DFT results

Within HSE06 on r²SCAN geometries, an O atom (bonded to 4 In; 2.94 Å from the defect) at an O vacancy holding one H (charge +1; as H on metal; the missing O was bonded to 4 In; nearest metals In at 2.0 Å, In at 2.3 Å, In at 2.5 Å, In at 2.9 Å and Zn at 3.4 Å) in amorphous ternary oxide containing indium and zinc in a mole ratio of 5 to 1 (remark: such values missed their lab check; a learned potential made the glass) is found to have a ¹⁷O C_Q of 2.40 MHz.
Within HSE06 on r²SCAN geometries, an O atom (bonded to 1 Ga and 2 Zn; 3.90 Å from the defect) at interstitial H (charge +1; as a hydroxyl; nearest metals Zn at 2.3 Å, Zn at 2.4 Å, Zn at 2.4 Å, Zn at 2.6 Å and Ga at 3.6 Å) in amorphous Ga-Zn oxide (Ga:Zn = 1:1) (remark: such values missed their lab check; a learned potential made the glass) is found to have a ¹⁷O C_Q of 4.88 MHz.
An O atom (bonded to 2 Ga and 2 Zn; 2.75 Å from the defect) at an O vacancy holding one H (charge -1; as H on metal; the missing O was bonded to 1 In, 2 Ga and 1 Zn; nearest metals Zn at 2.1 Å, In at 2.2 Å, Ga at 2.2 Å, Ga at 2.8 Å and Zn at 3.1 Å) in amorphous In-Ga-Zn-O (In:Ga:Zn = 1:4:1) was studied in r2SCAN (remark: such values missed their lab check; a learned potential made the glass; it may ionize in a larger cell; metals trap two of the electrons, and in HSE06 such forms are almost never as stable as charge +1), where its ¹⁷O C_Q equals 3.97 MHz and its η (EFG) equals 0.33.
Within LAK on r²SCAN geometries, an O atom (bonded to 2 In and 1 Ga at 1.83 to 2.19 Å) in amorphous In-Ga-Zn oxide (In:Ga:Zn = 4:1:1) (defect-free, quenched sample 7) (remark: such values missed their lab check; a learned potential made the glass) is found to have a ¹⁷O C_Q of 3.31 MHz.
An O atom (neighbours Ga at 1.81 Å (which has 4 O), Zn at 1.90 Å (4 O), Zn at 1.90 Å (4 O); 3.13 Å from the defect) at an O vacancy (charge +2; the missing O was bonded to 2 Ga and 2 Zn; nearest metals Ga at 2.1 Å, Zn at 2.2 Å, Ga at 2.4 Å, Ga at 3.5 Å and Zn at 3.5 Å) in amorphous ternary oxide containing gallium and zinc in a mole ratio of 2 to 1 was studied in r2SCAN (remark: such values missed their lab check; a learned potential made the glass; includes a lasting rearrangement of the glass), where its ¹⁷O C_Q equals 3.98 MHz and its η (EFG) equals 0.51.
Within LAK on r²SCAN geometries, an O atom (bonded to 3 In at 2.09 to 2.12 Å) in amorphous In-Ga-Zn oxide (In:Ga:Zn = 10:1:1) (defect-free, quenched sample 6) (remark: such values missed their lab check; a learned potential made the glass) is found to have a ¹⁷O C_Q of 4.49 MHz.
An O atom (bonded to 2 Ga and 2 Zn; to 1 Ga and 3 Zn without the defect; 3.92 Å from the defect) at an O vacancy (charge +2; the missing O was bonded to 1 Ga and 3 Zn; nearest metals Zn at 2.0 Å, Zn at 2.0 Å, Ga at 2.2 Å, Zn at 2.8 Å and Ga at 3.0 Å) in amorphous In-Ga-Zn-O (In:Ga:Zn = 1:3:6) was studied in r2SCAN (remark: such values missed their lab check; a learned potential made the glass; includes a lasting rearrangement of the glass), where its ¹⁷O C_Q equals 1.94 MHz and its η (EFG) equals 0.70.
An O atom (bonded to 2 In and 1 Ga; 3.05 Å from the defect) at interstitial H (charge +1; as a hydroxyl; nearest metals In at 2.5 Å, Ga at 2.6 Å, In at 2.6 Å, Ga at 2.8 Å and In at 2.8 Å) in amorphous ternary oxide containing indium and gallium in a mole ratio of 2 to 1 was studied in HSE06 on r²SCAN geometries (remark: such values missed their lab check; a learned potential made the glass), where its ¹⁷O C_Q equals 5.05 MHz.
Within HSE06 on r²SCAN geometries, an O atom (bonded to 2 In, 1 Ga and 1 Zn; 3.58 Å from the defect) at interstitial H (charge +1; as a hydroxyl; nearest metals Ga at 2.5 Å, Zn at 2.6 Å, Zn at 2.8 Å, In at 2.9 Å and In at 2.9 Å) in amorphous In-Ga-Zn oxide (In:Ga:Zn = 2:3:1) (remark: such values missed their lab check; a learned potential made the glass) is found to have a ¹⁷O C_Q of -2.37 MHz.
Within LAK on r²SCAN geometries, an O atom (bonded to 4 Zn; 3.95 Å from the defect) at an O vacancy holding one H (charge -1; as H on metal; the missing O was bonded to 1 Ga and 3 Zn; nearest metals Ga at 1.6 Å, Zn at 1.7 Å, Zn at 2.1 Å, Zn at 2.2 Å and Zn at 3.0 Å) in amorphous Ga-Zn oxide (Ga:Zn = 1:5) (remark: such values missed their lab check; a learned potential made the glass; it may ionize in a larger cell; metals trap two of the electrons, and in HSE06 such forms are almost never as stable as charge +1) is found to have a ¹⁷O C_Q of 2.40 MHz.
Within r2SCAN, an O atom (bonded to 2 Ga and 1 Zn; 3.93 Å from the defect) at an O vacancy (charge 0; the missing O was bonded to 3 Ga; nearest metals Ga at 1.6 Å, Ga at 1.6 Å, Ga at 2.9 Å, Zn at 3.7 Å and Ga at 3.7 Å) in amorphous Ga-Zn oxide (Ga:Zn = 5:1) (remark: such values missed their lab check; a learned potential made the glass) is found to have a ¹⁷O C_Q of 5.55 MHz and a η (EFG) of 0.65.
An O atom (bonded to 1 In and 2 Zn at 1.94 to 2.06 Å) in amorphous In-Ga-Zn-O (In:Ga:Zn = 2:1:3) (pristine, quenched model 4) was studied in LAK on r²SCAN geometries (remark: such values missed their lab check; a learned potential made the glass), where its ¹⁷O C_Q equals -3.24 MHz.
An O atom (bonded to 2 In and 2 Zn; 2.86 Å from the defect) at an O vacancy holding two H (charge 0; as two H on metals; the missing O was bonded to 1 In and 3 Zn; nearest metals Zn at 1.9 Å, Zn at 2.0 Å, In at 2.1 Å, Zn at 2.7 Å and Zn at 2.9 Å) in amorphous ternary oxide containing indium and zinc in a mole ratio of 1 to 2 was studied in r2SCAN (remark: such values missed their lab check; a learned potential made the glass), where its ¹⁷O C_Q equals 2.07 MHz and its η (EFG) equals 0.29.
Within HSE06 on r²SCAN geometries, an O atom (bonded to 2 In and 2 Zn; 2.95 Å from the defect) at interstitial H (charge -1; as a hydroxyl; nearest metals Zn at 2.5 Å, Zn at 2.5 Å, Zn at 2.6 Å, Zn at 2.7 Å and In at 2.9 Å) in amorphous In-Zn oxide (In:Zn = 1:5) (remark: such values missed their lab check; a learned potential made the glass; it may ionize in a larger cell; metals trap two of the electrons, and in HSE06 such forms are almost never as stable as charge +1; includes a lasting rearrangement of the glass) is found to have a ¹⁷O C_Q of -2.92 MHz.
An O atom (bonded to 2 In and 2 Ga; 2.75 Å from the defect) at an O vacancy holding two H (charge 0; as two H on metals; the missing O was bonded to 3 Ga; nearest metals Ga at 1.9 Å, Ga at 2.3 Å, Ga at 2.7 Å, Ga at 3.0 Å and Ga at 3.3 Å) in amorphous In-Ga oxide (In:Ga = 1:2) was studied in HSE06 on r²SCAN geometries (remark: such values missed their lab check; a learned potential made the glass; includes a lasting rearrangement of the glass), where its ¹⁷O C_Q equals -1.66 MHz.
Within r2SCAN, an O atom (bonded to 3 In; 3.41 Å from the defect) at interstitial H (charge -1; as H on metal; nearest metals In at 1.7 Å, In at 3.1 Å, In at 3.1 Å, In at 3.2 Å and In at 3.5 Å) in am-In₂O₃ (remark: such values missed their lab check; a learned potential made the glass; usually not the lowest form at this charge; includes a lasting rearrangement of the glass) is found to have a ¹⁷O C_Q of 4.67 MHz and a η (EFG) of 0.18.